Computed values

MgTi$_{4}$O$_{8}$ (magnesium titanium oxide) in F$\bar{4}$3m, cubic, (001) surface, 12.6 Å thick film
functional: HISS
remark: doubtful: it includes the strain energy of another functional's geometry
surface formation energy: 0.62 J m⁻²

Y$_{2}$NiGe (yttrium nickel germanide) in P2$_{1}$/m, monoclinic, (010) surface, 8.2 Å thick film
functional: PET-OMat-S (machine-learned potential)
surface formation energy: 1.20 J m⁻²

intermetallic Ir$_{2}$ZnGa in P4/mmm, tetragonal, (110) surface, 10.6 Å thick film
functional: MACE-MPA-0 (machine-learned potential)
surface formation energy: 1.75 J m⁻²

intermetallic Mg$_{6}$In$_{2}$Ga in P$\bar{6}$2m, hexagonal, (10$\bar{1}$0) surface, 6.9 Å thick film
functional: DFT (LDA)
remark: doubtful: it includes the strain energy of another functional's geometry
surface formation energy: 0.72 J m⁻²

intermetallic CoNi$_{2}$Sn$_{4}$ in C2/m, monoclinic, (110) surface, 7.6 Å thick film
functional: DFT-PBEsol
surface formation energy: 1.32 J m⁻²

Cs$_{3}$ClBr$_{2}$ in P$\bar{3}$m1, trigonal, (10$\bar{1}$0) surface, 8.7 Å thick film
functional: DFT-r2SCAN
surface formation energy: 0.27 J m⁻²

Al$_{2}$Cs$_{2}$P$_{2}$S in C2/m, monoclinic, (010) surface, 9.9 Å thick film
functional: r²SCAN+SOC
surface formation energy: 0.45 J m⁻²

intermetallic Zr$_{4}$CrZn$_{3}$ in P4/mmm, tetragonal, (110) surface, 4.6 Å thick film
functional: MACE-MPA-0 (machine-learned potential)
surface formation energy: 1.52 J m⁻²

intermetallic AuAl in Pnma, orthorhombic, (010) surface, 3.5 Å thick film
functional: PET-OMAD-S (machine-learned potential)
surface formation energy: 1.20 J m⁻²

MnNaSi$_{2}$O$_{6}$ clinopyroxene, (110) surface, 12.6 Å thick film
functional: HISS
remark: doubtful: it includes the strain energy of another functional's geometry
surface formation energy: 0.80 J m⁻²

Sc$_{4}$Bi$_{2}$O (scandium bismuth oxide) in I4/mmm, tetragonal, (100) surface, 8.6 Å thick film
functional: HISS
remark: doubtful: it includes the strain energy of another functional's geometry
surface formation energy: 0.90 J m⁻²

intermetallic MgNi$_{2}$In in P6$_{3}$/mmc, hexagonal, (10$\bar{1}$0) surface, 11.1 Å thick film
functional: HSEsol
remark: doubtful: it includes the strain energy of another functional's geometry
surface formation energy: 1.82 J m⁻²